crystal & system & method & remark & average bond length for the stretching mode [Å] \\
\hline
hydroxylated (101) face of α-cristobalite SiO2 with 4.9 OH nm⁻² present as single silanols & band of the Si-O stretch of OH bonded to Si (mixed with the motion of the slab's own bonds; the highest in wavenumber of 3 such; one mode per cell) at the reacting site after the step O-H* + Si(nPr)(OMe)3 → O-Si(OMe)3* + C3H8, 1.6 nm² cell & PBEsol & the product may have lower forms & 1.613 \\